Rb2TeBr4I2 (space group I4/m) / SOGGA11 / electron effective mass m* 1.02 m_e
rhombohedral SnZrBr₆ (space group R3̄) / WC / electron effective mass m* 0.52 m_e
Be4Se3O (space group P-43m) / AM05 / electron effective mass m* 0.38 m_e
hexagonal RbLa₂TlSe₄ (space group P6̄m2) / DFT (r2SCAN) / electron effective mass m* 0.98 m_e